DFT results

Crystal & Space group & Case & Method & Calculated Eg,surf [eV] \\
\hline
black ZnP2 & - & (110)-oriented surface, 2 Zn termination above ZnP & r2SCAN & 0.97 \\
monoclinic Zn2Fe(PO4)2·4H2O & P2_1/c & (001)-oriented surface, O (out of PO) termination above O, H, P (out of PO) and H & r2SCAN+U & 2.71 \\
FePO4-II & - & (112)-oriented surface, O termination above O, O and PO & r2SCAN+U & 2.17 \\
monoclinic Ir3Si5 & P2_1/c & (010)-oriented surface, Si termination above half a plane of Ir2Si2 and 2 Ir & r2SCAN & 0.00 \\
monoclinic BaBiO3 & C2/m & (111) surface, ending in O over O and O & r2SCAN & 0.29 \\
rhombohedral Cu4SnP10 & R3m & (11-20)-oriented surface, half a plane of Cu2P6 termination above Cu2SnP4 & r2SCAN & 0.17 \\
triclinic AgMnPO4 & P-1 & (011)-oriented surface, 4 O termination above Mn & r2SCAN+U & 1.88 \\
orthorhombic Y2Mo3O12 & Pbcn & (011)-oriented surface, O (out of 3 O) termination above O, MoO, O, O, O, 2 O (out of 3 O) and O & r2SCAN & 3.55 \\
monoclinic YWN3 & P2_1/m & (001)-oriented surface, N termination above W & r2SCAN & 1.75 \\
C-type Gd2O3 & - & (111)-oriented surface, 3 O termination above 3 O and 3 O & r2SCAN & 3.27 \\
anti-Ruddlesden-Popper Ba4Sb2O & - & (103)-oriented surface, half a plane of Ba termination above Sb & r2SCAN+rVV10 & 0.91 \\
orthorhombic BaCu3InS4 & Ama2 & (110)-oriented surface, 3 S termination above CuS & r2SCAN & 1.15 \\
cubic ScCrF6 & Fm-3m & (100)-oriented surface, F termination above ScCrF4 & r2SCAN+U & 2.84 \\
monoclinic Al2Ge2O7 & P2_1/c & (100)-oriented surface, O termination above Al & r2SCAN & 3.99 \\
monoclinic Ba2RuF8 & C2/m & (010)-oriented surface, 2 F termination above Ba2RuF4 & r2SCAN & 0.53 \\
rocksalt PbPo & - & (111)-oriented surface, half a plane of Pb termination above Po & r2SCAN+rVV10 & 0.57 \\